First-principles data

We ran r2SCAN+rVV10 with HSE06 band edges on the cubic Cs(111)/rhombohedral Al$_4$C$_3$(0001) interface (remark: this method failed a lab check: a barrier's change between two metals on one substrate) and found that its n-type barrier height is 0.0486 eV and its p-type barrier height is 2.09 eV. When cubic AgI(110) on a tetragonal SnO$_2$(100) substrate is calculated with r2SCAN+rVV10, the interfacial work of separation is 0.462 J/m^2, the minimum distance across the interface d$_{min}$ is 2.36 Å and the dipole potential step across the interface is -0.691 eV. We ran r2SCAN+rVV10 on orthorhombic SrNbO$_3$(010) on a cubic Au(100) substrate and found that its interfacial work of separation is 1.78 J/m^2, its minimum distance across the interface d$_{min}$ is 3.28 Å and its contact potential difference (CPD) is -3.04 eV. When an Al(111) contact to single-layer SnSe$_2$ is calculated with r2SCAN+rVV10 (remark: the sheet didn't stay whole), the work of adhesion W$_{adh}$ for rigid separation is 4.01 J/m^2, the monolayer–substrate separation is 2.00 Å, the contact work function is 4.13 eV and the vacuum-level shift ΔE$_{vac}$ upon sheet adsorption is 1.49 eV.